According to PBEsol on r²SCAN geometries, an extra Ag atom in amorphous Ga2O3 (charge +1, Fermi level at mid-gap, mean over cells' lowest sites) (remark: not checked against measurements; a learned potential made the glass) has a solution energy relative to bulk Ag of 0.20 eV and a solution energy relative to a free Ag atom of -2.89 eV.
According to HSE06 on r²SCAN geometries, an O atom (bonded to 3 Ga; 3.11 Å from the defect) at an O vacancy holding one H (charge +1; as H on metal; the missing O was bonded to 3 Ga; nearest metals Ga at 1.7 Å, Ga at 1.9 Å, Ga at 2.8 Å, Ga at 2.9 Å and Ga at 3.2 Å) in glassy Ga2O3 (remark: such values missed their lab check; a learned potential made the glass) has a ¹⁷O C_Q of 6.33 MHz.
According to hybrid DFT (HSE06), K on Al's site in wurtzite AlN (P63mc) (charge -1, spin 1/2, about Cs symmetry, nucleus: N with 3 Al at 1.88 to 1.91 Å and 1 K at 2.29 Å, with the most spin) has a ¹⁴N isotropic hyperfine coupling constant of 24.5 MHz, an axial part b of the ¹⁴N hyperfine interaction (A∥ = a_iso + 2b) of 38.0 MHz, an e²Qq/h (¹⁴N) of 5.09 MHz, a η of 0.03, a Voronoi atomic spin population ρ of 0.793 electrons and an atomic s spin population ρs (PAW sphere) of 0.019 electrons.
At the DD-PBE0 on HSE06 geometries level, aluminum incorporated on the magnesium sublattice neighboring titanium incorporated on the magnesium sublattice in rock-salt MgO (charge +1, spin 1, about C2v symmetry, nucleus: Al with 6 O at 1.95 to 1.97 Å, part of the defect, 3.0 Å from the atom with the most spin) (remark: the isotropic part lacks core polarization) shows a ²⁷Al Fermi contact coupling A_iso of 9.56 MHz and a ²⁷Al dipolar hyperfine coupling b (A∥ = a_iso + 2b) of 0.65 MHz.
At the HSE06 on r²SCAN geometries level, an O atom (neighbours Ga at 1.88 Å (which has 3 O), Zn at 1.92 Å (4 O), In at 2.09 Å (5 O); 2.92 Å from the defect) at an O vacancy (charge 0; the missing O was bonded to 3 Ga and 1 Zn; nearest metals Ga at 1.4 Å, Ga at 1.8 Å, Ga at 2.4 Å, Zn at 2.5 Å and Ga at 3.7 Å) in amorphous phase of In-Ga-Zn-O with 1:4:1 cation stoichiometry (remark: such values missed their lab check; a learned potential made the glass) shows a ¹⁷O C_Q of 5.48 MHz and a quadrupole asymmetry parameter η of 0.50.
At the hybrid DFT (HSE06) level, ruthenium incorporated on the titanium sublattice in rutile TiO2 (N↑ − N↓ equivalent to 2 μB at q = 0 and 1 μB at q = -1) (remark: depends on the cell's size; the host also self-traps holes; such barriers missed their lab check, and real ones can be far lower) shows a height of the crossing point above the initial-state minimum in the configuration coordinate diagram, hole capture at q = -1 of 0.72 eV and a Marcus barrier for hole capture in charge state -1 of 0.72 eV.
At the ωB97X-D3(BJ) level, the reactant complex of the gas-phase abstraction Ru(C2H5)Cp(CO)2 + O → Ru(CH3CH)Cp(CO)2 + OH (triplet spin state) shows a r(C–H) of the scissile bond of 1.10 Å, a Mayer bond order of the C–H bond broken in the reaction of 0.95, an O-H internuclear distance for the bond formed in going from reactants to products of 4.56 Å and a MBO(O–H) for the bond formed during the reaction of 0.00.
At the DFT-PBEsol level, the band of the in-plane vibration of H bonded to three Rh (8 modes per cell) at the reacting site after the step SiH3* → SiH2* + H* (earlier: SiH4 dissociates at its bond to H) on Rh(111) with no preadsorbed species (A_cell = 1.0 nm²) (remark: such values missed their lab check in r2SCAN+rVV10; two H had left the Si atom beforehand, which the equation doesn't show; the product may have lower forms) shows an ω_harm (intensity-weighted mean) of 818 cm^-1.